Pd(111) with subsurface interstitial O (O coverage 5.0 atoms/nm² (3 per cell), most weakly bound atom at its most stable subsurface site within 2.15 Å of the surface, the rest staying adsorbed) was studied in rev-vdW-DF2, where its vibrational frequency of O in the fixed host (lowest of three modes) equals 431 cm⁻¹, its vibrational frequency of O in the fixed host (middle of three modes) equals 547 cm⁻¹ and its vibrational frequency of O in the fixed host (highest of three modes) equals 624 cm⁻¹.